Q: What does r²SCAN+D3(BJ)-ATM give for Ca2Ti2SnSiO10 in C2, #5 (remark: doubtful: the cell and its end members may not have kept one structure)?
A: The E_mix (ref. CaTiSiO5 and CaTiSnO5, both C2/c) is 13.50 meV/atom.